When trichloro(cyclopentadienyl)hafnium adsorbed on bare Pt(111) (1.07 nm² cell) is calculated with r²SCAN+rVV10 (remark: its electronic state is in doubt), the shortest distance from the molecule's Hf to the surface's Pt is 2.56 Å, the shortest distance from the molecule's Cl to the surface's Pt is 2.37 Å, the elongation of the molecule's most stretched Hf-Cl bond on adsorption is 11 % and the net Bader charge of the adsorbed molecule is 0.25 e.